crystal  symmetry  system  theory  remark  substitution energy [eV]
pyrite-type CdO2  -  N substitutional on O (N_O), 1 in 16  hybrid DFT (HSE06)  doubtful: it includes the strain energy of another functional's geometry  2.8
Ca6Pd2Ge  P31m  Pt substituting for Pd, 1 in 6  DFT (PBEsol)  -  -0.6
NbIr  Pmma  Hf substituting for Nb (site 1 of 2), 1 in 12  MACE-MPA-0 (machine-learned potential)  -  -0.6
γ′-Cu3Al  -  Bi-for-Al substitution, 1-in-8 replacement  hybrid DFT (HSE06)  -  1.7
β-GaSe  -  C substitutional on Se (C_Se), 1 in 16  HSE06+D3(BJ)  doubtful: it includes the strain energy of another functional's geometry  4.6
Zr2Pt9Sn  P4/mmm  Ni substituting for Pt (site 2 of 4), 1 in 18  r²SCAN+rVV10  doubtful: it includes the strain energy of another functional's geometry  0.8
cubic Laves phase Cr2Nb  -  Ru substitutional on Cr (Ru_Cr), 1 in 16  hybrid DFT (HSE06)  doubtful: it includes the strain energy of another functional's geometry  -1.3
cotunnite HfO2  Pnma  Mn substituting for Hf, 1 in 8  DFT (r2SCAN)  -  6.3
monoclinic Cu2B2SSe3  C2  P substitutional on S (P_S), 1 in 4  hybrid DFT (HSE06)  doubtful: it includes the strain energy of another functional's geometry  1.2
tetragonal Zn5Ag4  I4/mmm  Ni substitutional on Zn (Ni_Zn) (next to 4 Ag and 8 Zn), 1 in 15  DFT (PBEsol)  -  0.1
Na10SrSn12  I-43m  Pb substituting for Sn, 1 in 24  DFT (r2SCAN)  -  0.0
hexagonal Ir3Mo  P63/mmc  Sb substitutional on Mo (Sb_Mo), 1 in 6  r²SCAN+SOC  -  2.1